DFT results

According to DFT (PBE), the InAl₃As₄ (010) surface in Cm, no. 8 (8.2 Å thick film) (remark: doubtful: it includes the strain energy of another functional's geometry) has a γ_surf of 0.6 J/m2.
According to DFT (PBEsol), the InGa₂P₃ (100) surface in Imm2, no. 44 (7.9 Å thick film) has a γ_surf of 0.8 J/m2.
At the DFT (PBEsol) level, the monoclinic GaAlO₃ (100) surface (11.7 Å thick film) shows a γ_surf of 0.8 J/m2.
According to DFT (PBEsol), the (11-20) surface of Mg3ZnO4 in R-3m (6.0 Å film) has a γ_surf of 2.0 J/m2.
According to DFT (PBE), the w-boron nitride (101̄0) surface in P6₃mc, no. 186 (11.1 Å thick film) has a γ_surf of 1.9 J/m2.
According to DFT (PBEsol), the CaCd₃ (111) surface in Pm3̄m, no. 221 (10.5 Å thick film) has a γ_surf of 0.6 J/m2.
According to PET-OMat-S (machine-learned potential), the Fe₂CoNi (110) surface in Pmmm, no. 47 (4.1 Å thick film) has a γ_surf of 2.1 J/m2.
According to DFT (PBEsol), the (001) surface of Hf2TiN3 in Immm (4.7 Å film) has a γ_surf of 3.2 J/m2.